First-principles data

TlC$_{3}$H$_{2}$S (P$\bar{1}$, No. 2) / DFT-r2SCAN / S 3p electron count per atom (filled states): 4.4 / occupied S 3p band center relative to the valence band maximum: -2.48 eV
La$_{3}$Ni$_{2}$Zn$_{7}$ (R$\bar{3}$m, No. 166) / DFT-r2SCAN / La 5d electron count per atom (filled states): 2.9 / normalized first moment of the occupied La 5d projected density of states about E$_{F}$: -2.03 eV / La 4f electron count per atom (filled states): 0.2 / normalized first moment of the occupied La 4f projected density of states about E$_{F}$: -1.32 eV / Ni 3d electron count per atom (filled states): 9.0 / normalized first moment of the occupied Ni 3d projected density of states about E$_{F}$: -1.61 eV
Ir$_{2}$Zn$_{3}$Ga (C2/c, No. 15) / DFT-r2SCAN / Ir 5d electron count per atom (filled states): 8.4 / normalized first moment of the occupied Ir 5d projected density of states about E$_{F}$: -2.84 eV / Zn 3d electron count per atom (filled states): 10 / normalized first moment of the occupied Zn 3d projected density of states about E$_{F}$: -7.28 eV / Ga 4s electron count per atom (filled states): 1.4 / normalized first moment of the occupied Ga 4s projected density of states about E$_{F}$: -6.86 eV
YCo$_{4}$Al$_{8}$ (I4/mmm, No. 139) / DFT-r2SCAN / Y 4d electron count per atom (filled states): 2.5 / normalized first moment of the occupied Y 4d projected density of states about E$_{F}$: -2.68 eV / Co 3d electron count per atom (filled states): 8.0 / normalized first moment of the occupied Co 3d projected density of states about E$_{F}$: -2.08 eV / Al 3p electron count per atom (filled states): 2.3 / normalized first moment of the occupied Al 3p projected density of states about E$_{F}$: -4.00 eV